Calculated properties

crystal	system	theory	remark	shift of the mean ΔBE (O 1s − In 3d) from its value in crystalline In2O3 [eV]	change in mean [BE(O 1s) − BE(Ga 2p)] vs. crystalline β-Ga2O3 [eV]
amorphous In-Ga oxide (In:Ga = 2:1)	defect-free, quenched sample 3	r2SCAN ΔSCF	such values missed their lab check; a learned potential made the glass	-0.13	-0.50